Calculated properties

Compound & System & Method & Remark & Result \\
\hline
gas-phase reaction Ga(NEt2)3 + HF → GaF(NEt2)2 + HNEt2 & - & transition-state theory on PBE0-D3(BJ) & not checked against measurements; the reactants first form a complex; the barrier from the reactants' complex may be much higher; at the collision or kT/h limit & log10 of the effective first-order rate constant in s⁻¹ for 100 Pa of coreactant at 300 °C 6.9 \\
the gas-phase reaction InMe2(dmp) + H2O → InMe2(OH) + NMe2Pr & dmp: 3-dimethylaminopropyl & transition-state theory on PBE0-D3(BJ) & not checked against measurements; the barrier from the reactants' complex may be much higher & log10 of the effective first-order rate constant in s⁻¹ for 100 Pa of coreactant at 200 °C -5.5; log10 of the effective first-order rate constant in s⁻¹ for 100 Pa of coreactant at 300 °C -4.1; log10 of the effective first-order rate constant in s⁻¹ for 100 Pa of coreactant at 400 °C -3.1 \\
the gas-phase reaction AlEt2Cl + H2O → AlEtCl(OH) + C2H6 & - & transition-state theory on r2SCAN-D4//PBE0-D3(BJ) & not checked against measurements; the reactants first form a complex; the barrier from the reactants' complex may be much higher & log10 of the effective first-order rate constant in s⁻¹ for 100 Pa of coreactant at 200 °C 5.6; log10 of the effective first-order rate constant in s⁻¹ for 100 Pa of coreactant at 300 °C 5.0; log10 of the effective first-order rate constant in s⁻¹ for 100 Pa of coreactant at 400 °C 4.7 \\
gas-phase reaction Y(EtCp)3 + H2O → Y(EtCp)2(OH) + EtCpH & - & transition-state theory on r2SCAN-D4//PBE0-D3(BJ) & not checked against measurements; the saddle lies below the separated products; the barrier from the reactants' complex may be much higher & log10 of the effective first-order rate constant in s⁻¹ for 100 Pa of coreactant at 200 °C 3.3; log10 of the effective first-order rate constant in s⁻¹ for 100 Pa of coreactant at 300 °C 3.1; log10 of the effective first-order rate constant in s⁻¹ for 100 Pa of coreactant at 400 °C 2.9 \\
gas-phase reaction TeI2 + H2O → TeI(OH) + HI & - & transition-state theory on r2SCAN-D4//PBE0-D3(BJ) & not checked against measurements; the barrier from the reactants' complex may be much higher & log10 of the effective first-order rate constant in s⁻¹ for 100 Pa of coreactant at 200 °C -11.2; log10 of the effective first-order rate constant in s⁻¹ for 100 Pa of coreactant at 300 °C -8.8; log10 of the effective first-order rate constant in s⁻¹ for 100 Pa of coreactant at 400 °C -7.1 \\
the gas-phase reaction Ga(acac) + H2O → Ga(OH) + Hacac & acac: acetylacetonato & transition-state theory on r2SCAN-D4//ωB97M-V & not checked against measurements; the saddle lies below the separated products; the barrier from the reactants' complex may be much higher & log10 of the effective first-order rate constant in s⁻¹ for 100 Pa of coreactant at 200 °C 2.3; log10 of the effective first-order rate constant in s⁻¹ for 100 Pa of coreactant at 300 °C 2.4; log10 of the effective first-order rate constant in s⁻¹ for 100 Pa of coreactant at 400 °C 2.4 \\
gas-phase reaction HfI4 + H2O → HfI3(OH) + HI & - & transition-state theory on ωB97M-V//PBE0-D3(BJ) & not checked against measurements; the barrier from the reactants' complex may be much higher & log10 of the effective first-order rate constant in s⁻¹ for 100 Pa of coreactant at 200 °C 1.4; log10 of the effective first-order rate constant in s⁻¹ for 100 Pa of coreactant at 300 °C 1.8; log10 of the effective first-order rate constant in s⁻¹ for 100 Pa of coreactant at 400 °C 2.0 \\
gas-phase reaction SiH2I2 + NH3 → SiH2I(NH2) + HI & - & transition-state theory on ωB97M(2)//PBE0-D3(BJ) & not checked against measurements; the barrier from the reactants' complex may be much higher & log10 of the effective first-order rate constant in s⁻¹ for 100 Pa of coreactant at 200 °C 0.5; log10 of the effective first-order rate constant in s⁻¹ for 100 Pa of coreactant at 300 °C 0.9; log10 of the effective first-order rate constant in s⁻¹ for 100 Pa of coreactant at 400 °C 1.2 \\